DFT results

Q: What does DFT (r2SCAN) give for Sc$_{4}$HfN$_{4}$ (space group C2/m)?
A: The heat of formation is -1.94 eV/atom.